formula; space group; system; functional; remark; formation energy [eV atom⁻¹]; measured
LiBa2AuAs2; P-6m2; -; HSE; doubtful: it includes the strain energy of another functional's geometry; -1.09; -
rhombohedral Rb3TaSeTe3; R3m; -; r²SCAN; -; -1.07; -
ZnAl2B6; P6/mmm; -; RPA@r²SCAN; -; 0.03; -
tetragonal TaCo4Al3; P4/mmm; -; HSE; -; -0.32; -
rhombohedral GeSn6C; R3m; -; MACE-MPA-0 (machine-learned potential); -; 0.51; -
MgCu3; Pmmn; -; LAK; doubtful: it includes the strain energy of another functional's geometry; -0.02; -
rhombohedral ordered HgS0.5Te0.5; R3m; -; SevenNet-l3i5 (machine-learned potential); -; -0.11; -
rhombohedral NaFeF6; R-3; -; r²SCAN; -; -2.25; -
triclinic Ga2Te2ClBr; P1; P1 order; r²SCAN+D3(BJ); -; -0.77; -
La2SnCl2; R-3m; -; RPA@r²SCAN; -; -1.73; -
Sn2C5Si; Pmm2; -; PET-OMat-S (machine-learned potential); -; 1.02; -
trigonal WSn4C5; P3m1; -; BEEF-vdW; -; 0.83; -
monoclinic NaAuH2S2; Pm; -; DFT-LDA; doubtful: it includes the strain energy of another functional's geometry; -0.39; -
orthorhombic PdPtS4; Pca21; -; GGA-PBEsol; -; -0.23; -
hexagonal Ag5Si; P-62m; -; MACE-MPA-0 (machine-learned potential); -; 0.12; -
orthorhombic CsAlTe2; Ama2; -; WC; doubtful: it includes the strain energy of another functional's geometry; -0.77; -
tetragonal Mn2IrNi3Ga2; P-4m2; -; HSE; doubtful: it includes the strain energy of another functional's geometry; -0.45; -
orthorhombic FeCo2Pd5; Cmmm; -; SevenNet-0 (machine-learned potential); -; 0.04; -
trigonal BaSrPt2O6; P3m1; -; rev-vdW-DF2; doubtful: it includes the strain energy of another functional's geometry; -1.68; -
BaMoO4; I41/amd; -; r²SCAN; -; -2.77; BaMoO4 (I41/a): formation enthalpy = -372.4 kcal/mol (298 K)
tetragonal NaLi2CrO4; I-42m; -; r²SCAN; -; -2.14; -
trigonal Hf3CrAl2C2; P3m1; -; BEEF-vdW; -; -0.52; -
orthorhombic In2O2ClBr; Pmm2; -; MACE-MPA-0+D3(BJ) (machine-learned potential); -; -1.57; -
cubic FeAu2Ga; Fm-3m; -; DFT-LDA; not the ground state; 0.08; -